Computed values

With r2SCAN+U, we obtain for gamma-Fe2WO6 (elements: metals) a lowest antisite pair formation energy of 0.50 eV.

Calculations on AgZn3ScO5 [R3m] (elements: metals) with r2SCAN yield a lowest antisite pair formation energy of 1.25 eV.

With r2SCAN, we obtain for CuSbS [Pnma] a lowest antisite pair formation energy of 1.40 eV.

Calculations on CsCl-type CoSi with r2SCAN yield a lowest antisite pair formation energy of 2.49 eV.

Calculations on Heusler Fe2VAl with r2SCAN yield a lowest antisite pair formation energy of 0.77 eV.

With r2SCAN+rVV10, we obtain for Ba2TaSbP2 [Pnma] (elements: metals) a lowest antisite pair formation energy of 2.57 eV.

With HSE06, we obtain for TiTa2O7 [P-1] (elements: metals) a lowest antisite pair formation energy of -0.02 eV.

Calculations on Ba2AgHfAsO3 [P4/nmm] (elements: metals) with r2SCAN yield a lowest antisite pair formation energy of 2.50 eV.

With HSE06, we obtain for HfV4O12 [P21] (elements: metals) a lowest antisite pair formation energy of 0.77 eV.

Calculations on PdGeS [Pca21] (elements: metals) with r2SCAN yield a lowest antisite pair formation energy of 3.28 eV.

Calculations on FeSbO4 [I41md] (elements: metals) with r2SCAN+U yield a lowest antisite pair formation energy of 0.37 eV.

With r2SCAN, we obtain for Cr3Si-type Mo3Si (elements: metals) a lowest antisite pair formation energy of 3.24 eV.

With r2SCAN+rVV10, we obtain for W3Te2Se4 [C2/m] (remark: another defect is cheaper) a lowest antisite pair formation energy of 6.00 eV.

With r2SCAN, we obtain for Zr2N2Te [P-3m1] (elements: metals) (remark: another defect is cheaper) a lowest antisite pair formation energy of 9.93 eV.

With r2SCAN+rVV10, we obtain for CaBe2As2 [Pnma] a lowest antisite pair formation energy of 4.08 eV.

Calculations on CsAgHfSe3 [Cmcm] (elements: metals) with r2SCAN+rVV10 yield a lowest antisite pair formation energy of 0.63 eV.